DFT results

The band of the Mo-H stretch of MoH bonded to two N and O (one mode per cell) at the reacting site after the step O-Mo(NMe2)3* → O-MoH(NMe2)2* + MeN=CH2 (earlier: Mo(NMe2)4 binds at O-H and loses NMe2 as HNMe2) on OH-terminated α-cristobalite SiO2(101) with 4.9 single Si-OH groups per nm² (slab model with a cell area of 1.6 nm²) was studied in PBEsol (remark: the product may have lower forms), where its mean length of the stretching bonds equals 1.725 Å.